Calculated properties

At the HSE06 level, a polar-face SiO2/4H-SiC structure with one Si atom near the interface replaced by C (4.9 Å into the amorphous SiO2 from interface 1, the Si face, (0001), of 4H-SiC against SiO2, at a site bonded to 4 O) (remark: one site in one model) shows a net spin magnetic moment in charge state 0 of 0.00 μB, a shortest bond length of the C atom, to O, charge state 0 of 1.374 Å and an intrinsic atomic orbital (IAO) partial charge of C in charge state 0 of 0.81 e.
According to ωB97M-V with measured sublimation enthalpies, the reaction Cu(hfac)(vtms)(g) + 7 (CH3)2NNH2(g) → Cu(s) + vtms(g) + 7 CH3NCH2(g) + 3 HCN(g) + 2 CO(g) + 13/2 H2(g) + 2 N2(g) + 6 HF(g) (hfac: hexafluoroacetylacetonate, vtms: vinyltrimethylsilane, SiC5H12) (remark: this method missed its lab check) has a change in enthalpy on reaction, ΔH, at 298 K of 2.96 eV.
At the ωB97M-V/C-PCM//B3LYP-D4 level, the aqueous cleavage of the Si-O bond of Si(OSiH3)(OH)2-OH (a cluster model of SiO2) by H2PO4⁻ (3 further explicit waters, etchant at 1 mol/L, associative path) (remark: this method missed its lab check) shows a Gibbs free energy of the reactant complex relative to the separated reactants at 25 °C of 1.6 kJ mol⁻¹, a free energy of the Si–O bond-forming transition state TS1 relative to the isolated reactants at 25 °C of 33.7 kJ mol⁻¹, a relative free energy ΔG of the adduct IM1 at 25 °C (separated reactants taken as zero) of 22.2 kJ mol⁻¹, a G(TS2) − G(separated reactants) for H transfer at 25 °C of 39.7 kJ mol⁻¹, a free energy of intermediate 2 (an adduct) with respect to the isolated reactants at 25 °C of 41.0 kJ mol⁻¹ and a G_rel of the 3rd TS (Si-O bond-breaking step, T = 25 °C, zero at isolated reactants) of 42.8 kJ mol⁻¹.
According to binary-encounter-Bethe (BEB) theory on G0W0 levels//ωB97X-D3(BJ), gaseous ZrCpF3 (name: (cyclopentadienyl)trifluorozirconium) (remark: not checked against measurements) has an electron-impact TICS at 10 eV of 0.0210 Å², an electron-impact TICS at 12 eV of 0.538 Å², an electron-impact TICS at 15 eV of 1.52 Å², an electron-impact TICS at 20 eV of 5.06 Å², an electron-impact TICS at 30 eV of 10.7 Å² and an electron-impact TICS at 50 eV of 16.1 Å².
According to r2SCAN, the beryllium-nitrogen pair (Be(In)–N(P)) in InP (charge +2, Cs symmetry, local vibrational mode: the highest of 9 found about its light atoms, shared by the defect's Be and N) has a harmonic ¹⁴N → ¹⁵N isotope shift for the defect N atom of -21.7 1/cm.
According to r2SCAN, a helium interstitial defect in W (Pm-3n) (another low site, He next to 4 W, 1.79 Å from the nearest ideal W site) (remark: not checked against measurements) has a ZPE-uncorrected site energy measured from the r2SCAN-preferred helium site (4-fold coordinated by tungsten) of 0.08 eV.
According to RPBE//rev-vdW-DF2, the elementary step CH2C(O)CHC(CH)O* + * → CHC(O)CHC(CH)O* + H* on Ir(100) (remark: not checked against measurements) has a reaction energy for separately adsorbed reactants and products of -0.14 eV.
At the HSE06 on r²SCAN geometries level, an O atom (bonded to 2 Ga and 1 Zn; 2.66 Å from the defect) at an O vacancy (charge 0; the missing O was bonded to 2 Ga and 1 Zn; nearest metals Zn at 1.3 Å, Ga at 1.6 Å, Ga at 2.8 Å, Ga at 3.2 Å and Ga at 3.5 Å) in amorphous Ga-Zn-O with Ga:Zn = 2:1 (remark: such values missed their lab check; a learned potential made the glass; includes a lasting rearrangement of the glass) shows a ¹⁷O NMR quadrupolar coupling parameter C_Q of 4.22 MHz.
At the rev-vdW-DF2 level, HCOOH* → COOH* + H* on Mo(321) precovered with 10.8 F/nm² (1.11 nm² cell) (remark: this method missed its lab check on clean surfaces' barriers; the layer rearranges into a higher form than its reference, and a lower one may exist) shows a reverse reaction barrier with respect to separately adsorbed products of 0.70 eV.
At the r²SCAN molecular dynamics level, the recoil ejection of HfF from the surface of originally bare monoclinic HfO2(-111) on which O has been replaced by 2 F at 3.1 per nm² (kick along the outward normal to the group HfF as a whole with ligands that it shared with its neighbours, which has 4 Hf-O, 2 Hf-F and 1 F-Hf bonds to the surface and whose Hf lies 1.78 Å below the highest atom, 1.31 nm² cell at 0 K, one trajectory after a recoil of 16.55 eV, the departing fragment being the kicked atoms with any ligands that hung on them, less any that have broken away) (remark: may be off, as the trajectory didn't conserve energy well) shows a decelerating force on the departing fragment at 150.43 fs of 4.70 eV/Å, a decelerating force on the departing fragment at 206.83 fs of 0.68 eV/Å and a decelerating force on the departing fragment at 281.67 fs of 1.17 eV/Å.
According to DD-PBE0 on HSE06 geometries, a substitutional hafnium impurity at the aluminum site in theta-Al2O3 (charge 0, spin 1/2, on the Al site with 6 O at a mean 1.93 Å, about Cs symmetry, nucleus: O with 3 Al at 1.78 to 1.84 Å, 3.15 Å from the atom with the most spin) has an isotropic hyperfine parameter a for ¹⁷O of -96.5 MHz, an electron–nuclear dipolar coupling constant T for ¹⁷O (A∥ = A_iso + 2T) of -9.31 MHz, a quadrupolar coupling constant χ of oxygen-17 of 3.52 MHz and a N↑ − N↓ in the atom's Voronoi cell of 0.079 electrons.
According to r²SCAN ΔSCF, an In atom (with a share of the trapped electrons; neighbours O at 2.13, 2.17 and 2.25 Å; nearest metal In at 2.95 Å; 1.88 Å from the defect) at an O vacancy with one H 3.5 Å away (charge -1; as H on metal; the missing O was bonded to 3 In and 1 Zn; the metals nearest to the vacant site are In at 1.9 Å, In at 2.2 Å, In at 2.2 Å, In at 2.4 Å and Zn at 2.9 Å) in non-crystalline In–Ga–Zn oxide with [In]:[Ga]:[Zn] = 4:2:3 (remark: not checked against measurements; a learned potential made the glass; it may ionize in a larger cell; metals trap two of the electrons, and in HSE06 such forms are almost never as stable as charge +1; without the cell's charged background, about 0.2 eV higher per unit of positive charge) has a XPS chemical shift ΔEb of the In 3d level relative to its mean in the defect-free film of -0.52 eV.
According to rev-vdW-DF2//r²SCAN+rVV10, a neutral P atom on Ge's site in clean Ge(001)-2×1, strained by −3.0% in its plane (1.20 nm² cell) (remark: r2SCAN+rVV10 missed its lab check) has a layer-9-to-layer-2 segregation energy, negative values favour segregation of -0.85 eV.
According to r²SCAN-D4/SMD//B3LYP-D4, the aqueous cleavage of the Hf-O bond of Hf(OH)3-OZr(OH)3 (a cluster model of doped or mixed HfO2) by water (3 further explicit waters, in pure water, hydrolysis) (remark: this method missed its lab check; the change with temperature is unreliable; the metal has fewer neighbors than in many solids, so may react far more easily than its film; the metal may hold too few waters; ωB97M-V's barriers on metals are below measured ones; forms with a further bridge, which can be much lower, were left out) has a base-10 logarithm of the per-bond Eyring rate (s⁻¹) in neat water at 80 °C of 5.7.
At the harmonic transition-state theory on r²SCAN+rVV10//rev-vdW-DF2 level, the reaction Al(C2H5)3F* + RuF4* → Al(C2H5)2F* + Ru(C2H5)F4* on Al/Ru-terminated RuAl(110) (remark: the same calculation in rev-vdW-DF2 missed its lab check on barriers; a bond is so stretched that an adsorbate may be little more than its pieces; the energy of spin polarization is rev-vdW-DF2's; the barrier may be far too high, as the path may not begin at the reactant's lowest pose; the path's real top is probably higher; only an estimate, as no saddle converged; the slab's lower magnetic state isn't used; further bonds break past the saddle) shows a log10 of the forward rate coefficient in s⁻¹ per surface site at 200 °C, for unit coverages of the reactants of -4.8, a log10 of the forward rate coefficient in s⁻¹ per surface site at 300 °C, for unit coverages of the reactants of -1.5 and a log10 of the forward rate coefficient in s⁻¹ per surface site at 400 °C, for unit coverages of the reactants of 0.8.
According to r²SCAN+rVV10, the etch step (*Ge)2(*GeCl)SiCl + H(g) → (*Ge)2SiHCl + *GeCl• (H• breaking the Si-Ge dimer bond, from the Si side) on Cl-terminated Si0.5Ge0.5(100)-(2×1) with one Cl per dimer atom (at a site with one Si that starts bonded to Cl at 2.04, Ge at 2.38, Ge at 2.39 and Ge at 2.46 Å, whose 2.46 Å bond breaks, 1.22 nm² cell) (remark: this method missed its lab check on barriers; for an etchant aimed at that atom, though a free one may go elsewhere; no saddle was found; one random arrangement of the alloy; semilocal DFT tends to lower or remove radicals' barriers) has an activation energy barrier with the start of the path taken as zero of 0.00 eV.